First-principles data

| Crystal | Symmetry | System | Theory | Onsite force constant Φii of the germanium atom along any direction [eV/Å²] |
|---|---|---|---|---|
| zinc blende GaP | - | Ge_P center, q = -1 | PBEsol | 13.0 |
| zinc-blende GaAs | F-43m | Ge on As's site, charge -1 | PBEsol | 11.8 |
| ZB InP | - | Ge_P center, q = -1 | HSE06 | 11.6 |
| cubic AlAs | - | Ge_Al center, q = +1 | HSE06 | 12.0 |